DFT results

ordered Hg₀.₅Zn₀.₅Se [P6₃mc] (with the lattice vectors of HgZnS₂) was studied in HSE, where its calculated min. direct gap equals 0.792 eV.